DFT results

β-Si3N4(0001) with 6.0 NH2 and 6.0 NH per nm², surface N atom (bonded to 3 H and Si; donating an H bond to N, donating an H bond to O, donating an H bond to S; level with the adsorbate-free surface's top heavy atom) beside reacted MeSO3H (split into CH3O3S (with no bond to the surface) and H (on N)), coverage 0.67 per nm²; r²SCAN on r²SCAN+rVV10 geometries (remark: other products may be lower); Bader charge of N (ground state) -1.54 e; Bader charge of N (with the core hole, counting its charge) -1.42 e